Simulation summary

According to DFT (r2SCAN), the (111) surface of SrCu3O4 [Cmmm] has a surface energy γ of 0.8 J/m2.